Calculated properties

- bare Ir(111), surface Ir atom (bonded to 9 Ir, and to Cl of the adsorbate; level with the adsorbate-free surface's top heavy atom; one of 4 alike) beside the adsorbed product of the step BCl3 → BCl2* + Cl*, coverage 0.98 per nm²: r2SCAN ΔSCF on r2SCAN+rVV10 geometries (remark: its lab check passed, but had no case like this; the product may have lower forms) Ir 4f7/2 core-electron binding energy (CEBE) from EF on a scale anchored to one measured line 60.48 eV, iridium 4f7/2 core-electron binding energy shift (ΔCEBE) from the same level in the substrate -0.33 eV, Ir 4f7/2 initial-state shift vs. the substrate line -0.33 eV, Ir 4f7/2 core-level shift from the substrate line (final-state part only) 0.00 eV